DFT-PBEsol predicts that Pb$_4$SnS$_2$Te$_3$ (C2/m) ((001) biaxial strain, ε = -1%) has a computed band gap of 0.0 eV.
HSE06@PBE predicts that MgLu$_2$S$_4$ (Fd$\bar{3}$m) (starting from the Fd-3m phase) has a computed band gap of 2.9 eV.